Computed values

| Compound | Space group | System | Functional | Remark | Result |
|---|---|---|---|---|---|
| rhombohedral LaNiO3 | - | vanadium substituting for La, 1 out of 8 | r2SCAN-L | doubtful | density of states within about 0.4 eV of the Fermi level 0.220 states/eV per atom; net spin moment of the cell 9.973 μB; largest spin moment on one atom 1.097 μB |
| ScPtAg | P4/nmm, #129 | (001) surface plane, 8.7 Å thin film | DFT-LDA | - | density of states within about 0.2 eV of the Fermi level 0.644 states/eV per atom |
| ordered Zr0.5Ti0.5AsTe | Imm2, #44 | neutral As on the Ti site (AsTi), pure-element reservoirs, 30-atom supercell | OFR2 | doubtful: it includes the strain energy of another functional's geometry | formation energy 3.9 eV |
| Bi3SbS6 | - | (110) slab, thickness ≈ 8 Å, indices referred to the ordered cell, Te substituted for the outermost S | HSEsol | - | electron affinity 4.5 eV |
| Si3Ge2Sn | Cm | (010) surface, 8.0 Å film, hydrogen-capped | DFT (PBEsol) | - | surface energy relative to the bulk and H2 molecules 0.236 J/m² |
| HfNb2Si2 | P4/mbm, #127 | (100) surface plane, 13.6 Å thin film | r2SCAN+SOC | - | density of states within about 0.2 eV of the Fermi level 0.560 states/eV per atom |
| Ru2IrCo2 | R3m | - | DFT-LDA | - | density of states within about 0.4 eV of the Fermi level 1.387 states/eV per atom; spin polarisation near the Fermi level -2.59 %; largest spin moment on one atom 0.885 μB |
| Zr3TaSe8 | - | neutral Zr vacancy defect (VZr) (site 2 of 2) in a sheet, simulation box of 36 atoms | r2SCAN meta-GGA | - | density of states within about 0.4 eV of the Fermi level 0.303 states/eV per atom |
| ZnInGa | C2/m, #12 | - | MVS | - | theoretical band gap 0.0 eV |
| AuAg6Zn2 | - | (110) slab, ~11 Å thick, indexed on the ordered crystal's axes | HISS | - | work function 4.1 eV |
| CsGaSe2 | C2/c, #15 | (001) surface plane, 11.3 Å thin film | DFT (PBEsol) | - | theoretical band gap 2.3 eV |
| TiPdCuIn | F-43m | - | DFT-LDA | - | theoretical band gap 0.0 eV |
| LaIrAs2 | - | (11-20) slab, thickness ≈ 10 Å, indices referred to the ordered cell, Y substituted for the outermost La | HSE06 hybrid DFT | - | density of states within about 0.2 eV of the Fermi level 0.315 states/eV per atom |
| CuSO4 | P-42c | neutral O interstitial, 24-atom cell, from the pure elements | DFT (PBEsol) | doubtful | formation energy 0.8 eV |
| Tc2P3 | C2/m, #12 | (100) surface plane, 10.2 Å thin film | DFT (PBEsol) | - | work function 5.1 eV |
| MnGaGe | P4/nmm, #129 | Li substituting for Ga (LiGa), 1 out of 8 | r2SCAN meta-GGA | - | substitution energy -0.3 eV |
| Cs3SnBi3 | P1, #1 | - | r2SCAN meta-GGA | - | volume 48 Å³/atom |
| NiAg2Cu4 | I4mm, #107 | - | r2SCAN+rVV10 | - | density of states within about 0.4 eV of the Fermi level 0.434 states/eV per atom |
| Ca2LaAlN | P2/m | - | r2SCAN+rVV10 | - | density of states within about 0.4 eV of the Fermi level 0.745 states/eV per atom |
| Ni3InAl2 | P4/mmm | (110) surface, 8.3 Å film | HSE06 hybrid DFT | - | work function 4.7 eV |
| SrMgAg2Zn2 | P-3m1, #164 | (10-10) surface plane, 11.7 Å thin film | BEEF-vdW | doubtful | density of states within about 0.2 eV of the Fermi level 0.444 states/eV per atom |
| Ba2Sr7 | P-3m1, #164 | neutral Ba vacancy defect (VBa), 36-atom simulation cell, Ba-rich chemical potentials | DFT (PBEsol) | - | formation energy 0.9 eV |
| VZn2Ga | P4/mmm, #123 | - | r2SCAN meta-GGA | - | bulk modulus 135 GPa |
| ordered Sr0.5Ca0.5Ag | P4/mmm, #123 | (110) surface plane, 10.6 Å thin film | r2SCAN+D3(BJ)-ATM | - | surface energy 0.7 J/m2 |
| ordered Cd0.75Zn0.25Te | Pmc2_1, #26 | (010) surface plane, 15.6 Å thin film | r2SCAN meta-GGA | - | ionization potential 5.5 eV |
| Al2NP | Cm, #8 | (010) surface plane, 6.9 Å thin film | r2SCAN meta-GGA | - | surface energy 1.0 J/m2 |
| PdNb2Se5S | Cm, #8 | - | HSE06+D3(BJ) | - | theoretical band gap 0.0 eV |
| Au7Sb3 | C2/m, #12 | Bi substituting for Sb (BiSb) (10-fold site), 16.7% Bi-doped | r2SCAN-L | - | density of states within about 0.4 eV of the Fermi level 0.359 states/eV per atom |
| LaPd2Rh2Hg | Imm2, #44 | - | r2SCAN meta-GGA | - | density 11.45 g/cm³; mean distance to the nearest neighbour 2.805 Å; lattice constant a 5.303 Å; lattice constant b 5.380 Å; lattice constant c 7.711 Å; mean distance from Pd to its 6 nearest neighbours 2.696 Å |
| Sc8Se3S4 | C2/m, #12 | P substituting for S (PS) (site 3 of 3), 1 out of 8 | HSEsol | - | density of states within about 0.4 eV of the Fermi level 0.351 states/eV per atom |
| TiTaNi2Si4 | Pmm2, #25 | - | r2SCAN meta-GGA | - | formation energy -0.4 eV/atom |
| TaNbPd | P4/nmm, #129 | (100) surface plane, 4.9 Å thin film | DFT (PBEsol) | - | surface energy 2.7 J/m2 |